First-principles data

| Crystal | Symmetry | Case | Functional | Remark | Result | expt. |
|---|---|---|---|---|---|---|
| hexagonal LaRhAs | P6<sub>3</sub>/mmc | - | GGA-PBEsol | - | near-Fermi-level density of states (DOS, window half-width ≈ 0.2 eV) 0.981 states/eV per atom | - |
| orthorhombic Si<sub>3</sub>Ge<sub>2</sub>Sn | Imm2 | - | HISS | - | V/N 22.8 Å³ per atom | - |
| hexagonal LaSi<sub>2</sub> | P6/mmm | - | r2SCAN+SOC | - | E<sub>f</sub> -0.67 eV/atom | LaSi2 (I41/amd): formation enthalpy -44.4 kcal/mol (298 K) |
| orthorhombic GeTe | Cmcm | - | r2SCAN+rVV10 | - | near-Fermi-level density of states (DOS, window half-width ≈ 0.2 eV) 0.188 states/eV per atom; mean Fermi velocity ⟨v<sub>F</sub>⟩ 5.633 10⁵ m/s | - |
| cubic ordered NbRhSb<sub>0.25</sub>As<sub>0.75</sub> | P-43m | - | r²SCAN | - | E<sub>f</sub> -0.44 eV/atom | - |
| tetragonal TaRu<sub>5</sub>Si<sub>4</sub> | P4/mmm | - | PET-OMat-S (machine-learned potential) | - | V/N 13.3 Å³ per atom | - |
| trigonal Ti<sub>2</sub>Sn<sub>3</sub>S<sub>7</sub>Se<sub>3</sub> | P3m1 | uniaxial strain ∥ [11-20]: -1.5% | revPBE0 | doubtful: the cells may differ in a second way, such as a distortion that only some of them made, so their differences needn't come from the stated change | theoretical energy band gap 1.46 eV | - |
| hexagonal YHfN | P-6m2 | - | r²SCAN | - | near-Fermi-level density of states (DOS, window half-width ≈ 0.2 eV) 0.387 states/eV per atom | - |
| cubic Ra<sub>2</sub>YPO<sub>6</sub> | Fm-3m | - | r²SCAN | doubtful | electron effective mass m* 1.42 mₑ | - |
| GaAl3P3As | P3m1 | - | GGA-PBEsol | - | V/N 21.0 Å³ per atom | - |
| orthorhombic PdSn<sub>2</sub> | Pnnm | - | WC | - | near-Fermi-level density of states (DOS, window half-width ≈ 0.2 eV) 0.435 states/eV per atom | - |
| tetragonal ZrAuAl<sub>2</sub> | P4/mmm | - | DFT-LDA | without LO-TO splitting | highest optical phonon frequency at Γ 329 cm-1 | - |